Y3IrPtAgIn3 in P-6 was studied in r2SCAN, where its principal EFG component V_zz at the Pt site equals 39.3 ×10²¹ V/m² and its asymmetry parameter of the electric field gradient at Pt equals 0.00.
Within r2SCAN, CaAu2Zn2Ga in P-3m1 is found to have a principal EFG component V_zz at the Au site of 16.7 ×10²¹ V/m² and an asymmetry parameter of the electric field gradient at Au of 0.00.
Within r2SCAN, PdCu4Au in P21/m is found to have a principal EFG component V_zz at the Au site of -1.72 ×10²¹ V/m² and an asymmetry parameter of the electric field gradient at Au of 0.14.
Within r2SCAN, Ir5AuZn6 in Immm is found to have a principal EFG component V_zz at the Au site of -4.78 ×10²¹ V/m², an asymmetry parameter of the electric field gradient at Au of 0.87, a magnitude of C_Q(Au) of 63.2 MHz and a highest nuclear quadrupole resonance frequency of gold of 35.4 MHz.
Within r2SCAN, HfRuPtCu in Pmmm is found to have a principal EFG component V_zz at the Hf site of -5.87 ×10²¹ V/m², an asymmetry parameter of the electric field gradient at Hf of 0.10, a magnitude of C_Q(Hf) of 478 MHz and a highest nuclear quadrupole resonance frequency of hafnium of 102 MHz.
ScTiIr2 in P4/mmm was studied in r2SCAN, where its principal EFG component V_zz at the Ir site equals 8.03 ×10²¹ V/m², its asymmetry parameter of the electric field gradient at Ir equals 0.00, its magnitude of C_Q(Ir) equals 158 MHz and its highest nuclear quadrupole resonance frequency of iridium equals 79.2 MHz.
UAu2Al in Pnma was studied in r2SCAN, where its principal EFG component V_zz at the Au site equals -15.4 ×10²¹ V/m², its asymmetry parameter of the electric field gradient at Au equals 0.40, its magnitude of C_Q(Au) equals 204 MHz, its highest nuclear quadrupole resonance frequency of gold equals 105 MHz and its asymmetry parameter of the electric field gradient at Al equals 0.37.
PtCuAuIn in I-4m2 was studied in r2SCAN, where its principal EFG component V_zz at the Pt site equals 5.62 ×10²¹ V/m² and its asymmetry parameter of the electric field gradient at Pt equals 0.00.
Within r2SCAN, Mg3Au2Ga2 in Cmmm is found to have a principal EFG component V_zz at the Au site of -7.68 ×10²¹ V/m², an asymmetry parameter of the electric field gradient at Au of 0.15, a magnitude of C_Q(Au) of 102 MHz and a highest nuclear quadrupole resonance frequency of gold of 51.0 MHz.
Within r2SCAN, Co2Pt in Pnma is found to have a principal EFG component V_zz at the Pt site of 4.75 ×10²¹ V/m² and an asymmetry parameter of the electric field gradient at Pt of 0.38.
Ag2HgGeSe2S2 in Fmm2 was studied in r²SCAN+rVV10, where its principal EFG component V_zz at the Ge site equals 1.19 ×10²¹ V/m², its magnitude of C_Q(Ge) equals 5.62 MHz and its highest nuclear quadrupole resonance frequency of germanium equals 0.926 MHz.
Ag2PtIn in P4/mmm was studied in r2SCAN, where its principal EFG component V_zz at the Pt site equals -9.58 ×10²¹ V/m² and its asymmetry parameter of the electric field gradient at Pt equals 0.00.
Sr12Au6N in R-3 was studied in r2SCAN, where its principal EFG component V_zz at the Au site equals 14.0 ×10²¹ V/m², its asymmetry parameter of the electric field gradient at Au equals 0.80, its magnitude of C_Q(Au) equals 185 MHz and its highest nuclear quadrupole resonance frequency of gold equals 102 MHz.
Rb2AuI in R-3m was studied in r²SCAN+rVV10, where its principal EFG component V_zz at the Au site equals -1.32 ×10²¹ V/m², its asymmetry parameter of the electric field gradient at Au equals 0.00, its magnitude of C_Q(Au) equals 17.4 MHz and its highest nuclear quadrupole resonance frequency of gold equals 8.70 MHz.
IrTlPbH6 in P3m1 was studied in r2SCAN, where its principal EFG component V_zz at the Pb site equals 9.02 ×10²¹ V/m² and its asymmetry parameter of the electric field gradient at Pb equals 0.00.
Pr3Pt2 in R-3 was studied in r2SCAN, where its principal EFG component V_zz at the Pt site equals -18.2 ×10²¹ V/m² and its asymmetry parameter of the electric field gradient at Pt equals 0.27.